DFT results

an O vacancy holding two H in amorphous Ga-Zn oxide (Ga:Zn = 2:1) was studied in r2SCAN (remark: a learned potential made the glass; not checked against measurements), where its site-to-site standard deviation of the H incorporation energy into the vacancy from H₂ gas, per H, q = 0 (empty) and q = 0 (filled), EF at the CBM equals 0.11 eV and its site-to-site standard deviation of the H incorporation energy into the vacancy from H₂ gas, per H, q = +2 (empty) and q = 0 (filled), EF at the CBM equals 0.20 eV.